Calculated properties

Crystal; Space group; Functional; Remark; net spin moment [Bohr magnetons per atom]
ScHfAsP; P63/mmc; r²SCAN+rVV10; -; 0.00
Cu3Sn intermetallic; P63/mmc; DFT (r2SCAN); -; 0.00
CsScThBTe2; P3m1; DFT (r2SCAN); the magnetic order is undecided; 0.00
Ni6GaGe2Sb; Cmcm; DFT (r2SCAN); -; 0.00
bismuth indium sulfide (BiInS3); P321; r²SCAN+rVV10; -; 0.00
BeSiAs2; Pna21; DFT (r2SCAN); -; 0.00
copper aluminum phosphide (CuAl4P7); I41/a; r²SCAN+rVV10; -; 0.00
iron gallium boride (FeGaB); Cmcm; DFT (r2SCAN); -; 0.58
TaW2Os intermetallic; P4/nmm; revTPSS; -; 0.00
Ag2ZnSi4H3I3; P-1; DFT (r2SCAN); -; 0.00
LiZnSnSbO6; R3; r²SCAN+rVV10; -; 0.00
BaLa11; P-3m1; r²SCAN+rVV10; the magnetic order is undecided; 0.01